| crystal | symmetry | system | theory | remark | result |
|---|---|---|---|---|---|
| CuZn2GaS4 | I-42m | Cu vacancy | DD-RSH-CAM | further charges may be stable | transition level above valence band (+1/-1) 0.19 eV; transition level below conduction band (+1/-1) 3.17 eV |
| ordered Hf0.5Zr0.5O2 | Pc | complex formed by substitutional aluminum on the hafnium site and an oxygen-site vacancy, an ordered alloy | HSE | - | transition level above valence band (-1/-3) 5.48 eV; transition level below conduction band (-1/-3) 0.10 eV |
| Ga2SiS | I-42d | gallium-site vacancy | r²SCAN with HSE06 band edges | further charges may be stable | transition level above valence band (+1/-1) 0.45 eV; transition level below conduction band (+1/-1) 1.67 eV; transition level above valence band (-1/-2) 1.78 eV; transition level below conduction band (-1/-2) 0.33 eV; transition level above valence band (-2/-3) 1.92 eV; transition level below conduction band (-2/-3) 0.19 eV |
| 2H-MoS2 | - | complex formed by substitutional carbon on the sulfur site and substitutional titanium on the molybdenum site | HSE | - | transition level above valence band (0/-1) 0.27 eV; transition level below conduction band (0/-1) 1.17 eV; transition level above valence band (-1/-2) 0.82 eV; transition level below conduction band (-1/-2) 0.62 eV |
| ZnSc2O4 | Fd-3m | Co on Zn's site | r²SCAN with HSE06 band edges | further charges may be stable | transition level above valence band (+2/+1) 0.99 eV; transition level below conduction band (+2/+1) 3.89 eV; transition level above valence band (+1/0) 1.78 eV; transition level below conduction band (+1/0) 3.10 eV; transition level above valence band (0/-1) 4.78 eV; transition level below conduction band (0/-1) 0.10 eV |
| chalcopyrite AgAlSe2 | I-42d | Ag vacancy | HSE | - | transition level above valence band (0/-1) 0.12 eV; transition level below conduction band (0/-1) 2.19 eV |
| WAcTmO6 | P312 | oxygen-site vacancy | DD-RSH-CAM | further charges may be stable; 4f levels left out | transition level above valence band (+2/+1) 4.51 eV; transition level below conduction band (+2/+1) 1.53 eV; transition level above valence band (+1/0) 4.78 eV; transition level below conduction band (+1/0) 1.26 eV |
| Ca3Ge2P4 | P2_1/c | substitutional selenium on the phosphorus site, site 4e at 0.0 0.56 0.75 | HSE | - | transition level above valence band (+1/0) 1.34 eV; transition level below conduction band (+1/0) 0.04 eV |
| ordered In0.5Ga1.5O3 | Cm | native gallium interstitial | HSE | further charges may be stable; The perfect crystal gains by a distortion that a defect or a carrier set off in another calculation, so it is probably unstable at 0 K, and these numbers are for the undistorted form | transition level above valence band (+3/+2) 3.18 eV; transition level below conduction band (+3/+2) 0.17 eV; transition level above valence band (+2/+1) 3.27 eV; transition level below conduction band (+2/+1) 0.08 eV; transition level above valence band (+1/0) 3.33 eV; transition level below conduction band (+1/0) 0.02 eV |
| hexagonal BN | - | boron-site vacancy | r²SCAN+rVV10 with HSE06 band edges | - | transition level above valence band (+2/+1) 0.12 eV; transition level below conduction band (+2/+1) 5.40 eV; transition level above valence band (+1/0) 1.23 eV; transition level below conduction band (+1/0) 4.29 eV; transition level above valence band (0/-1) 1.58 eV; transition level below conduction band (0/-1) 3.94 eV |
| AgLaOTe | P4/nmm | lanthanum-site vacancy | HSE | - | transition level above valence band (0/-1) 0.03 eV; transition level below conduction band (0/-1) 2.37 eV; transition level above valence band (-1/-2) 0.10 eV; transition level below conduction band (-1/-2) 2.30 eV; transition level above valence band (-2/-3) 0.23 eV; transition level below conduction band (-2/-3) 2.17 eV |
| CaMg2Bi2 | P-3m1 | Bi vacancy | HSE | - | transition level above valence band (+1/0) 0.80 eV; transition level below conduction band (+1/0) 0.32 eV; transition level above valence band (0/-1) 1.00 eV; transition level below conduction band (0/-1) 0.11 eV |
| ordered AgInTe0.5Se1.5 | C2 | substitutional tin on the indium site | r²SCAN+rVV10 with HSE06 band edges | - | transition level above valence band (+1/0) 0.92 eV; transition level below conduction band (+1/0) 0.01 eV |
| monoclinic ZrO2 | P2_1/c | complex formed by substitutional germanium on the zirconium site and substitutional tantalum on the zirconium site | PBE0 | some electrons of Ge_Zr–Ta_Zr(-2) may be the host's own | transition level above valence band (-1/-2) 5.30 eV |
| HfSiO4 | I4_1/amd | complex formed by substitutional fluorine on the oxygen site and a hydrogen interstitial defect | r²SCAN | - | transition level above valence band (+2/0) 3.05 eV |
| SnBiSbO6 | P-31c | oxygen-site vacancy | r²SCAN with HSE06 band edges | further charges may be stable | transition level above valence band (+2/0) 1.55 eV; transition level below conduction band (+2/0) 1.89 eV; transition level above valence band (0/-2) 3.03 eV; transition level below conduction band (0/-2) 0.42 eV |